- triclinic Sb(AsF₆)F₂ (P1): r2SCAN+D3 net spin moment 0.0 Bohr magnetons per atom
- hexagonal CuNbS₂ (P-6m2): HSE06 with spin-orbit coupling difference between the direct and fundamental band gaps (HSE06+SOC) 1.13 eV, HSE06 band gap reduction due to spin-orbit coupling 0.08 eV
- tetragonal ThNBr (P4/nmm): optB86b-vdW formation energy -2.1 eV per atom
- hexagonal SrCuN (P-6m2): r²SCAN net spin moment 0.0 Bohr magnetons per atom
- triclinic Ag₃BiS₃ (P-1): DD-r2SCANH with spin-orbit coupling calculated band gap 1.5 eV
- orthorhombic Tl₂GeTe₃ (Pnma): r2SCAN+rVV10 elastic shear modulus 11 GPa, tensile modulus 29 GPa
- Cd2SeS (I-42d): HSE06 formation energy -0.8 eV per atom
- Hf3GeO8 (I-42m): HSE06 calculated E_g^dir 6.57 eV, mass density 9.44 g/cm3
- orthorhombic Ag₂TeI₆ (Fdd2): r²SCAN formation energy -0.2 eV per atom
- cubic Co₂TiSi (Fm-3m), transition: Curie: PBE force theorem, mean field mean-field T_C from force-theorem exchange parameters 571 K
- orthorhombic CoOsIr (Ama2): r²SCAN net spin moment 0.5 Bohr magnetons per atom
- orthorhombic CsV₂F₆ (Imma): r²SCAN largest site-resolved magnetic moment 1.94 Bohr magnetons, magnetic polarization J 0.41 T, abs((N_↑ − N_↓)/(N_↑ + N_↓)) at E_F 100 %, energy of the lowest non-ferromagnetic order relative to the ferromagnetic state 13 meV per magnetic atom
- cubic Pa₃ZrS₄ (Pm-3m), wavelength: 633, thickness: 10: r²SCAN b* -1, CIE 1976 a,b chroma 13, solar absorptance α_s (flat surface) 43 %, daylight transmission through a film of thickness 10 nm 41 %, spectral bandwidth of optical hyperbolicity 0.00 eV
- orthorhombic CsLiMn₂As₂ (Pmmn): r2SCAN+rVV10 mass density 4.77 g/cm3, formation energy with respect to competing phases 104 meV per atom, atomization energy per atom 3.16 eV per atom
- zavaritskite (BiOF) (P4/nmm): HSE06 net spin moment 0.0 Bohr magnetons per atom
- monoclinic CsMn₃O₆ (Cm): r²SCAN calculated band gap 0.6 eV